Compound, Symmetry, Method, Remark, Result
Ba6 In2 O10, I4/m, DFT-r2SCAN, -, self-trapped hole (STH) binding energy 0.81 eV; self-trapped hole (STH) level above E_v 1.87 eV
thallium indium fluoride TlInF4, P2_1/m, r2SCAN+rVV10, -, self-trapped hole (STH) binding energy 1.18 eV; self-trapped hole (STH) level above E_v 2.57 eV
magnesium zinc sulfide Mg26ZnS27, F-43m, DFT-r2SCAN, -, self-trapped hole (STH) binding energy 0.22 eV; self-trapped hole (STH) level above E_v 0.92 eV
Ge2 H4 Mg3 O9, P31m, r2SCAN+rVV10, -, self-trapped hole (STH) binding energy 0.88 eV; self-trapped hole (STH) level above E_v 2.32 eV
Rb2HfO2F2, I4/mmm, DFT-r2SCAN, -, self-trapped hole (STH) binding energy 0.48 eV; self-trapped hole (STH) level above E_v 1.58 eV
B7 F12 Hf2 N7 Rb4, P-3, r2SCAN+rVV10, no self-trapped carrier was found, self-trapped hole (STH) binding energy 0.00 eV
B2O3 (boron oxide), I4/mcm, r2SCAN+rVV10, -, self-trapped hole (STH) binding energy 0.59 eV; self-trapped hole (STH) level above E_v 1.35 eV
S1 Se2 Te1 Zn4, I-42m, DFT-r2SCAN, no self-trapped carrier was found, self-trapped hole (STH) binding energy 0.00 eV
cesium potassium indium fluoride CsKIn2F6, Pc, DFT-r2SCAN, -, self-trapped hole (STH) binding energy 1.66 eV; self-trapped hole (STH) level above E_v 3.28 eV
F1 O4 Sc3, Cmc2_1, DFT-r2SCAN, -, self-trapped hole (STH) binding energy 0.73 eV; self-trapped hole (STH) level above E_v 1.98 eV
F32 Ge1 Mg3 Zn12, C2, r2SCAN+rVV10, -, self-trapped hole (STH) binding energy 1.69 eV; self-trapped hole (STH) level above E_v 3.22 eV
NaAlSiSe4, I-4, DFT-r2SCAN, -, self-trapped hole (STH) binding energy 0.26 eV; self-trapped hole (STH) level above E_v 0.90 eV
Cs3 H3 S2 Se1, P-1, DFT-r2SCAN, -, self-trapped hole (STH) binding energy 0.83 eV; self-trapped hole (STH) level above E_v 2.46 eV
lithium magnesium bromide Li2MgBr4, I4/mmm, r2SCAN+rVV10, -, self-trapped hole (STH) binding energy 0.47 eV; self-trapped hole (STH) level above E_v 1.69 eV; hole polaron migration barrier 0.05 eV
calcium aluminum thorium oxide CaAl2ThO6, Pmc2_1, DFT-r2SCAN, -, self-trapped hole (STH) binding energy 0.66 eV; self-trapped hole (STH) level above E_v 1.86 eV
Cs2 Ge2 Se5, I-42m, r2SCAN+rVV10, -, self-trapped hole (STH) binding energy 0.04 eV; self-trapped hole (STH) level above E_v 0.48 eV
Cd2 F9 H6 N3 Zn4, Pmn2_1, DFT-r2SCAN, -, self-trapped hole (STH) binding energy 1.10 eV; self-trapped hole (STH) level above E_v 2.52 eV
B1 Be8 Cl3 F16, Pmm2, r2SCAN+rVV10, -, self-trapped hole (STH) binding energy 0.55 eV; self-trapped hole (STH) level above E_v 1.55 eV
α-lanthanum metaborate, -, DFT-r2SCAN, -, self-trapped hole (STH) binding energy 0.63 eV; self-trapped hole (STH) level above E_v 1.91 eV
Cs2TeBrClF4, P-1, DFT-r2SCAN, -, self-trapped hole (STH) binding energy 1.21 eV; self-trapped hole (STH) level above E_v 2.67 eV
KAsO3 (potassium metaarsenate), P-1, DFT-r2SCAN, -, self-trapped hole (STH) binding energy 1.19 eV; self-trapped hole (STH) level above E_v 2.66 eV
calcium vanadium oxide Ca10V6O25, P-6, r2SCAN+rVV10, -, self-trapped hole (STH) binding energy 0.91 eV; self-trapped hole (STH) level above E_v 1.79 eV
Al1 Cl5 Cs2 Cu1 F1, P-1, DFT-r2SCAN, -, self-trapped hole (STH) binding energy 1.29 eV; self-trapped hole (STH) level above E_v 2.40 eV
indium aluminum bromide InAlBr4, Pnna, DFT-r2SCAN, -, self-trapped hole (STH) binding energy 0.83 eV; self-trapped hole (STH) level above E_v 2.03 eV
H3 N4 O12 Rb1, R3, r2SCAN+rVV10, -, self-trapped hole (STH) binding energy 1.76 eV; self-trapped hole (STH) level above E_v 3.31 eV
Na2Ba2(O2)3, C2/m, DFT-r2SCAN, -, self-trapped hole (STH) binding energy 1.08 eV; self-trapped hole (STH) level above E_v 2.54 eV
Ag1 C12 N24 Na23, Cm, DFT-r2SCAN, -, self-trapped hole (STH) binding energy 0.90 eV; self-trapped hole (STH) level above E_v 1.94 eV
Ba1 O6 Sr2, P-1, DFT-r2SCAN, -, self-trapped hole (STH) binding energy 1.16 eV; self-trapped hole (STH) level above E_v 2.55 eV
β-Zn3(PO4)2, P21/c, DFT-r2SCAN, -, self-trapped hole (STH) binding energy 0.86 eV; self-trapped hole (STH) level above E_v 2.22 eV; O-centered hole polaron level depth 2.22 eV
ZnWO4, P-43m, DFT-r2SCAN, -, self-trapped hole (STH) binding energy 0.19 eV; self-trapped hole (STH) level above E_v 1.11 eV
InGa3O6, Cm, DFT-r2SCAN, -, self-trapped hole (STH) binding energy 0.67 eV; self-trapped hole (STH) level above E_v 1.74 eV
K2(SH)(SeH), Pm, r2SCAN+rVV10, -, self-trapped hole (STH) binding energy 0.51 eV; self-trapped hole (STH) level above E_v 2.07 eV